formula & case & theory & closest O(ads)–Mo(surf) contact [Å] & intra-adsorbate C–H bond length [Å] & intra-adsorbate C–O bond length [Å] \\
\hline
CH3O adsorbed on F-precovered Mo(321) with 10.8 F atoms per nm² & simulation cell of 1.11 nm² in the surface plane & rev-vdW-DF2 & 2.08 & 1.10 & 1.46 \\